Simulation summary

Q: What does r2SCAN meta-GGA give for hafnium germanide (Hf6Ge) (No. 63) (remark: the magnetic order is undecided)?
A: The lowest energy among non-FM spin configurations, referenced to FM is -4 meV per magnetic atom.

Q: What does r2SCAN+U give for CoFeSc2AlO7 (P63mc)?
A: The mean atomic volume is 11 A^3/atom.